Calculated properties

With r2SCAN+rVV10, we obtain for Si0.5Ge0.5(100) with OH on each dimer's Si and H on its Ge, on alternate sides of the row, with adsorbed SiH2I2 (coverage 0.82 × 10¹⁴ cm⁻², molecular state) (remark: one random arrangement of the alloy; at best metastable, as a reacted form is lower in r2SCAN+rVV10) a length of the shortest O-H···I H-bond, measured from the surface H atom to the acceptor of 2.63 Å, a largest Δr(I–Si) upon adsorption of 0.033 Å and a largest Δr(Si–H) upon adsorption of -0.005 Å.
Calculations on Zr(NEtMe)4 adsorbed on β-Si3N4(0001) with 6.0 OH and 6.0 NH per nm² (coverage 0.67 × 10¹⁴ cm⁻², molecular state) with r2SCAN+rVV10 (remark: the surface is metastable, as it has a lower form; at best metastable, as a reacted form is lower in r2SCAN+rVV10) yield a length of the shortest O-H···N H-bond, measured from the surface H atom to the acceptor of 1.72 Å, a largest Δr(Zr–N) upon adsorption of 0.084 Å and a largest Δr(C–N) upon adsorption of 0.020 Å.
With r2SCAN+rVV10, we obtain for hydroxylated β-Ga2O3(010) (5.8 terminal + 5.8 bridging OH per nm²) with adsorbed NF3 (coverage 0.73 × 10¹⁴ cm⁻², molecular state) (remark: at best metastable, as a reacted form is lower in r2SCAN+rVV10) a length of the shortest O-H···N H-bond, measured from the surface H atom to the acceptor of 2.11 Å and a largest Δr(F–N) upon adsorption of 0.026 Å.
Calculations on MeOH adsorbed on GaN(10-10), with one OH on each top Ga and one H on each top N (coverage 1.01 × 10¹⁴ cm⁻², molecular state) with r2SCAN+rVV10 yield a minimum H···O distance of the O–H···O hydrogen bonds donated by the adsorbate of 1.71 Å, a largest Δr(O–H) upon adsorption of 0.027 Å, a largest Δr(C–H) upon adsorption of 0.006 Å and a largest Δr(C–O) upon adsorption of 0.003 Å.